the reaction SiBrCl3* → SiCl3* + Br* on Si-terminated ZrSi2(021) (axes c < a < b) was studied in harmonic transition-state theory on r2SCAN+rVV10//rev-vdW-DF2 (remark: the same calculation in rev-vdW-DF2 missed its lab check on barriers; DFT didn't follow the whole path), where its log10(k1/s⁻¹), forward step, T = 200 °C equals 9.3, its log10(k1/s⁻¹), forward step, T = 300 °C equals 9.8, its log10(k1/s⁻¹), forward step, T = 400 °C equals 10.2, its log10 of the backward rate constant in site⁻¹ s⁻¹ at 300 °C and unit coverages equals -7.1 and its log10 of the reaction probability per gas-surface collision at 300 °C equals -3.5.
W incorporated on the Al sublattice in wurtzite AlN (net spin 3 μB at charge 0 and 4 μB at charge -1) was studied in DD-r2SCAN (remark: the spin is unsure), where its (0/-1) CTL above the VBM equals 5.05 eV and its (0/-1) CTL below the CBM equals 1.60 eV.
Within PBEsol on HSE06 geometries, Si on B's site next to a vacancy of B in BN in F-43m (charge 0, spin 1, about Cs symmetry, nucleus: Si with 4 N at 1.62 to 1.72 Å, part of the defect, 4.0 Å from the atom with the most spin) (remark: the isotropic part lacks core polarization) is found to have an A_iso(²⁹Si) of -0.83 MHz and a ²⁹Si anisotropic hyperfine parameter b (with A∥ = a + 2b) of 0.34 MHz.
Mn incorporated on the Ti sublattice in tetragonal SrTiO3 (net spin 4 μB at charge -1 and 5 μB at charge -2) was studied in r2SCAN + one-dimensional multiphonon theory with HSE06 coupling (remark: the carrier changes its orbital on the way; one charge would lose its carrier to a band; depends on the cell's size; may include a distortion of the host itself; from an extrapolated curve; other routes probably dominate; such values missed their lab check badly, and real capture can be far faster), where its hole trapping cross-section at 300 K, direct multiphonon mechanism, trap charge -2 before capture equals 2.2e-20 cm².
gaseous Ru(MeCp)H (name: hydrido(methylcyclopentadienyl)ruthenium) was studied in G0W0@ωB97X-D3(BJ)//ωB97X-D3(BJ) (remark: not checked against measurements), where its electron binding energy of occupied level 1, numbered downward from the highest with degenerate levels taken together equals 7.3 eV, its electron binding energy of occupied level 2, numbered downward from the highest with degenerate levels taken together equals 7.6 eV, its electron binding energy of occupied level 3, numbered downward from the highest with degenerate levels taken together equals 7.9 eV, its electron binding energy of occupied level 4, numbered downward from the highest with degenerate levels taken together equals 9.1 eV, its electron binding energy of occupied level 5, numbered downward from the highest with degenerate levels taken together equals 9.9 eV and its electron binding energy of occupied level 6, numbered downward from the highest with degenerate levels taken together equals 10.4 eV.
Within r²SCAN, H solute at the Σ5(210)[001] STGB in fcc Ag (one solute atom per 0.75 nm²) (remark: not checked against measurements) is found to have a bulk-to-free-surface segregation energy of an interstitial solute in Ag, solute left as cleaved (negative ⇒ segregation favoured) of -0.54 eV.
N adsorbed on clean Al(100), coverage 12.6 nm⁻² (1.27 nm² cell) was studied in r2SCAN+rVV10 (remark: a rebuilt layer, which a real surface needn't reach), where its mean Bader charge per added nitrogen atom bonded to 3 Al equals -2.44 e and its mean N-Al bond length for added N bonded to 3 Al equals 1.818 Å.
Within B3LYP-D4/C-PCM, the third intermediate in the aqueous cleavage of the Si-O bond of Si(C(CH3)3)(OH)2-OSiH3 (a cluster model of a low-k film or a silane's monolayer) by H3PO4 (3 further explicit waters, etchant at 1 mol/L, associative path; at this point: adduct) is found to have an internuclear distance of the scissile Si–O bond to the leaving group of 2.053 Å.
Within HSE06, an O vacancy with added H near the Al2O3/In0.5Ga0.5As(110) interface (0.3 Å into the amorphous Al2O3 from interface 1, the upper (110) face of In0.5Ga0.5As against Al2O3) (remark: one site in one model; includes a wider rearrangement of the stack; the carrier is trapped on other atoms nearby; the passivant doesn't stay bonded at the defect; its depth differs with its charge; not checked against measurements) is found to have an energy gain on capture of a free H atom (positive if bound) without change of the charge state +1 of 3.02 eV.
Within r2SCAN+rVV10, initially bare α-MoO3(010), after replacing 3.1 O per nm² by S (1.29 nm² cell) (remark: the slab may be too thin) is found to have a mean Bader charge per added sulfur atom bonded to 1 Mo of -0.39 e and a mean S-Mo bond length for added S bonded to 1 Mo of 2.107 Å.
The band of the bend of CH bonded to two C and Co (mixed with the C-C stretch of CH bonded to two C and Co; the 3rd highest in wavenumber of 6 such; 2 modes per cell) at the reacting site after the step CoCp(CO)2 → Co(C5H5)(CO)* + CO* on bare iridium (111) substrate (1.0 nm² cell) was studied in rev-vdW-DF2 (remark: such values missed their lab check in r2SCAN+rVV10; the product may have lower forms), where its harmonic vibrational frequency (intensity-weighted average) equals 1038 cm-1.
The band of the scissor of CH2 bonded to C and Zn (one mode per cell) at the reacting site before the step ZnEt* → Zn* + Et* (earlier: ZnEt2 dissociates at its bond to Et) on bare ruthenium (0001) substrate (1.0 nm² cell) was studied in rev-vdW-DF2 (remark: not checked against measurements), where its IR intensity per cell from the dynamic dipole normal to the surface equals 0.2 km/mol.
W_2/IrO2(110) (clean surface) (lowest form found, unreacted with the surface) was studied in r2SCAN+rVV10 (remark: this method missed its lab check; may include a change of the surface itself; rests on an intact structure that is metastable against reacting with the surface; the thin slab distorts), where its cluster binding energy per atom vs. separated adatoms on the surface (positive = bound) equals 0.44 eV and its E_(N−1) + E1 − EN (adsorbed clusters and isolated adatom) equals 0.88 eV.
Within HSE06 ΔSCF on r2SCAN+rVV10 geometries, a surface Hf atom (bonded to 4 F and 4 O; 2.2 Å below the adsorbate-free surface's top heavy atom; one of 2 alike) beside intact adsorbed benzotriazole on F-terminated m-HfO2(-111) (18.3 F nm⁻²) (coverage 0.76 per nm²) (remark: its lab check passed, but had no case like this; the surface is metastable, as it has a lower form; a bond of the surface opens; less sure for a transition metal in a compound) is found to have a Hf 4f7/2 binding energy shift relative to the substrate peak of 0.91 eV.
Within LC-ωPBE, a dangling bond on an As atom back-bonded to two Ga atoms close to the As-terminated GaAs(001)/Al2O3 interface (0.7 Å into the GaAs from interface 1, the upper As-terminated (001) face of GaAs against Al2O3, total charge 0, reaction: among the atoms of As• + NH3, a step that breaks As-As, Al-N and N-H and forms As-N, As-H and Al-N) (remark: one path at one site in one model; a more direct path may be much lower; the dangling bond's spin starts on another atom; more than one step, with one saddle converged; not checked against measurements) is found to have a forward activation energy of 2.91 eV and an activation energy for the reverse reaction, Ea,r of 2.14 eV.
The reaction Ni* + F* + HI(g) → NiI* + HF(g) at a top Ni atom (originally bonded to 5 F) on (110) surface of NiF2 (1.20 nm² cell) was studied in rev-vdW-DF2//r2SCAN+rVV10 (remark: not checked against measurements), where its reaction energy for uptake of the ligand equals -0.62 eV.
vacant O site in amorphous In–Ga–Zn oxide (In:Ga:Zn = 1:3:6) (mean over sites) was studied in HSE06 (relaxed in HSE06) + transition-state theory with r2SCAN prefactors (remark: a learned potential made the glass; not checked against measurements), where its log10 of the vacancy hop rate (s⁻¹), lowest-barrier hop, charge state +2, 100 °C equals 2.8.
Within RPBE//rev-vdW-DF2, the surface reaction Al(N(CH3)2)Cl(ads) → AlCl(ads) + N(CH3)2(ads) on RuAl(110) with Al/Ru termination is found to have an Ea from the adsorbed reactant of 0.67 eV.
Within ωB97M-V//ωB97X-D3(BJ), the gas-phase ligand exchange ScCl3 + Si(CH3)3(N(CH3)2) → Sc(N(CH3)2)Cl2 + SiCl(CH3)3 is found to have a transmission coefficient κ (Eckart tunneling, highest TS, 100 °C) of 1, a transmission coefficient κ (Eckart tunneling, highest TS, 200 °C) of 1, a transmission coefficient κ (Eckart tunneling, highest TS, 300 °C) of 1 and a transmission coefficient κ (Eckart tunneling, highest TS, 400 °C) of 1.
Within LAK on r2SCAN geometries, an O atom (neighbours In at 2.12 Å (which has 4 O), In at 2.26 Å (4 O), In at 2.30 Å (6 O), In at 2.43 Å (6 O); 2.53 Å from the defect) at an O vacancy holding one H (charge 0; as H on metal; the missing O was bonded to 2 In and 2 Zn; nearest metals Zn at 1.9 Å, In at 2.0 Å, In at 2.0 Å, Zn at 2.3 Å and Zn at 3.1 Å) in amorphous oxide with a metal composition of In:Ga:Zn = 5:1:6 (remark: a learned potential made the glass; it may ionize in a larger cell; this form is never the stable one in HSE06) is found to have a spin-up minus spin-down s-electron count in the atomic PAW sphere of 0.004 electrons and an atomic p spin population (PAW sphere) of 0.053 electrons.
wurtzite ZnO with Na on 8.33% of the cation sites and Al on 8.33% of the cation sites (stress-free, one quasi-random Zn40Na4Al4O48 cell, uniform polarization reversal through the layered hexagonal structure) was studied in r²SCAN (remark: not checked against measurements), where its transition-state energy for polarization switching, relative to the initial polar state equals 78.8 meV per formula unit, its energy of the switched state referenced to the as-built state, dopants staying on the same sites equals 3.0 meV per formula unit and its ½ΔP on switching, c-axis component equals 83.7 μC/cm².
One impact of a neutral 15 eV Ar atom on reconstructed a-Al2O3 surface with F (incident along the normal, aimed at a point 0.1 Å from the middle of the widest gap between the top atoms, on a line that passes 0.39 Å from Al 1.4 Å below the top and 1.55 Å from O 0.9 Å below the top, slab at 0 K, at the moment of the greatest force on the projectile) was studied in r²SCAN (remark: not checked against measurements; one trajectory, not a mean; a learned potential made the glass), where its E_pot − E_pot(slab at rest, projectile at ∞) equals 9.17 eV.
Mn on Si's site in Si2N2O in Cmc21 (net spin 3 μB at charge 0 and 4 μB at charge -1) was studied in r2SCAN + one-dimensional multiphonon theory with HSE06 coupling (remark: from an extrapolated curve; other routes probably dominate; such values missed their lab check badly, and real capture can be far faster), where its hole trapping cross-section at 300 K, direct multiphonon mechanism, trap charge -1 before capture equals 6.1e-16 cm².
Within transition-state theory on RPBE with PBEsol's prefactor, a single Bi adatom at a close-packed step on vicinal Ta(110) (remark: the same calculation in r2SCAN+rVV10 missed its lab check on barriers) is found to have a step-edge diffusion hop rate per path along the lower side of the step at 25 °C of 29000 s⁻¹, a step-edge diffusion hop rate per path along the lower side of the step at 100 °C of 1e+06 s⁻¹, a step-edge diffusion hop rate per path along the lower side of the step at 250 °C of 6.2e+07 s⁻¹ and a step-edge diffusion hop rate per path along the lower side of the step at 400 °C of 5.9e+08 s⁻¹.